Simulation summary

According to r2SCAN, a (001)-oriented LiGaO2 surface (I41/amd, tetragonal) (film thickness 4.3 Å) has an electron affinity of 4.50 eV.
At the PBEsol level, a neutral Mn vacancy in rock-salt MnO (Fm-3m) (32-atom cell) (remark: not the ground state) shows a mean outward shift of the defect site's first shell of neighbours of 0.172 Å and a largest shift of a host atom of 0.172 Å.
According to LDA, a freestanding sheet of 3R-ZrCl2 (5-layer stack) (remark: doubtful) has an electron affinity of 3.35 eV.
At the rev-vdW-DF2 level, a freestanding sheet of SnPtS2Se2 (C2/m, monoclinic) (2-layer stack) shows a cleavage energy of 0.37 J/m².
At the PBE level, the (001) surface of NiCu4 (C2/m) (16.3 Å film) shows a work function of 4.42 eV.
According to revPBE, a (11-20)-oriented IrCuAl3 surface (P3m1, trigonal) (film thickness 6.3 Å) has a work function of 4.43 eV.
At the PBE level, YIrCoSi2 (I-4m2, tetragonal) shows a lattice constant a of 3.975 Å and a lattice constant c of 9.953 Å.
According to rev-vdW-DF2, a (0001)-oriented α-Ga2O3 surface (R-3c, rhombohedral) (film thickness 9.0 Å) has a theoretical band gap of 2.88 eV. As measured, bulk Ga2O3 (α, corundum, R-3c) has a band gap of 5.1 eV.
According to PBE, a (110)-oriented antifluorite Be2B surface (Fm-3m, cubic) (film thickness 9.7 Å) has a mean distance to the nearest neighbour of 1.942 Å, a distance between the film's outermost nuclei of 7.897 Å and a shortest distance between two atoms of 1.911 Å.
At the rigid-ion Morse (force field) level, a (010)-oriented ZrGeO4 surface (Cmmm, orthorhombic) (film thickness 13.4 Å) shows a surface energy of 2.14 J/m².
At the PBEsol level, the (001) surface of rock-salt AgCl (Fm-3m) (5.4 Å film) shows a surface energy of 0.18 J/m².
At the PBEsol level, Ag2Mg3Zn (P63/mmc) shows a bulk modulus of 53 GPa.
At the revPBE level, a (111)-oriented L12 Fe3Pt surface (film thickness 4.2 Å) shows a density of states within about 0.2 eV of the Fermi level of 1.143 states/eV per atom, a spin polarisation near the Fermi level of -59.69 % and a largest spin moment on one atom of 2.932 μB.
According to r2SCAN, a neutral In vacancy (site 1 of 2) in InGaAlN3 (Cm) (24-atom cell) has a net spin moment of the cell of 3 μB and a largest spin moment on one atom of 0.636 μB.
According to r2SCAN, the point defect Ta_i^× in TaPbS2 (P63/mmc, hexagonal) (periodic cell with 32 atoms) has a density of states within about 0.4 eV of the Fermi level of 0.288 states/eV per atom.
According to r2SCAN, a (001)-oriented Pd4Se surface (P-421c, tetragonal) (film thickness 5.6 Å) has a work function of 4.99 eV.